the gas-phase reaction GaH2(SiH3) → GaH + SiH4 was studied in ωB97M-V//PBE0-D3(BJ) (remark: not checked against measurements), where its free energy change ΔG for the reaction at 500 K, 1 bar equals 14 kJ/mol and its free energy change ΔG for the reaction at 700 K, 1 bar equals -6 kJ/mol.
Within ωB97M-V//PBE0-D3(BJ), the gas-phase reaction GeH2(NCMe) → GeH2 + MeCN (NCMe: acetonitrile) (remark: not checked against measurements) is found to have a free energy change ΔG for the reaction at 500 K, 1 bar of 0.0 kJ/mol and a free energy change ΔG for the reaction at 700 K, 1 bar of -26 kJ/mol.